DFT results

With DFT (r2SCAN), we obtain for Ta6Fe5Co (Immm) an average Ta Bader charge of 0.84 e, an average Fe Bader charge of -0.84 e and an average Co Bader charge of -0.88 e.
With DFT (r2SCAN), we obtain for ZrTi$_2$Ni$_2$Pd$_2$As$_4$ (Pm, no. 6) an average Zr Bader charge of 1.72 e, an average Ti Bader charge of 1.44 e, an average Ni Bader charge of -0.14 e, an average Pd Bader charge of -0.44 e and an average As Bader charge of -0.86 e.
Calculations on AgAsS2 (P21/c) with r2SCAN+rVV10 yield an average Ag Bader charge of 0.35 e, an average As Bader charge of 0.85 e and an average S Bader charge of -0.60 e.
Calculations on HfTiInC (P$\bar{3}$m1, no. 164) with DFT (r2SCAN) yield an average Hf Bader charge of 1.58 e, an average Ti Bader charge of 1.49 e, an average In Bader charge of -0.86 e and an average C Bader charge of -2.21 e.
With DFT (r2SCAN), we obtain for Ti2ZnN (P63/mmc) an average Ti Bader charge of 1.44 e, an average Zn Bader charge of -0.95 e and an average N Bader charge of -1.93 e.
Calculations on Sc$_2$Sn (P6$_3$/mmc, no. 194) with DFT (r2SCAN) yield an average Sc Bader charge of 1.16 e and an average Sn Bader charge of -2.32 e.
With DFT (r2SCAN), we obtain for Cu2AgAu3 (P4/mmm) an average Cu Bader charge of 0.37 e, an average Ag Bader charge of 0.20 e and an average Au Bader charge of -0.31 e.
Calculations on ZrRh$_4$Pt$_7$ (P$\bar{1}$, no. 2) with DFT (r2SCAN) yield an average Zr Bader charge of 1.90 e, an average Rh Bader charge of 0.11 e and an average Pt Bader charge of -0.34 e.
With DFT (r2SCAN), we obtain for LaMgPd$_4$Sn$_2$ (R$\bar{3}$m, no. 166) an average La Bader charge of 1.60 e, an average Mg Bader charge of 1.61 e, an average Pd Bader charge of -0.94 e and an average Sn Bader charge of 0.28 e.
With DFT (r2SCAN), we obtain for KErO$_2$ (R$\bar{3}$m, no. 166) an average K Bader charge of 0.81 e, an average Er Bader charge of 2.12 e and an average O Bader charge of -1.46 e.
With r2SCAN+rVV10, we obtain for C16H14N2O10 (P-1) an average C Bader charge of 0.47 e, an average H Bader charge of 0.41 e, an average O Bader charge of -1.24 e and an average N Bader charge of -0.50 e.
With r2SCAN+rVV10, we obtain for Mg$_2$SiTe$_4$ (Pnma, no. 62) an average Mg Bader charge of 1.64 e, an average Si Bader charge of 0.93 e and an average Te Bader charge of -1.05 e.
With r2SCAN+rVV10, we obtain for Rb$_3$CuCl$_4$ (Pmn2$_1$, no. 31) an average Rb Bader charge of 0.86 e, an average Cu Bader charge of 0.57 e and an average Cl Bader charge of -0.78 e.
With DFT (r2SCAN), we obtain for V$_2$PtC (R$\bar{3}$m, no. 166) an average V Bader charge of 1.37 e, an average Pt Bader charge of -0.96 e and an average C Bader charge of -1.78 e.
Calculations on DyVO$_4$ (I4$_1$/amd, no. 141) with DFT (r2SCAN) yield an average Dy Bader charge of 2.28 e, an average V Bader charge of 2.27 e and an average O Bader charge of -1.14 e.
With r2SCAN+rVV10, we obtain for C$_{18}$H$_{20}$N$_8$O$_2$Pt (P$\bar{1}$, no. 2) an average Pt Bader charge of 0.67 e, an average C Bader charge of 0.47 e, an average O Bader charge of -1.17 e, an average N Bader charge of -1.39 e and an average H Bader charge of 0.22 e.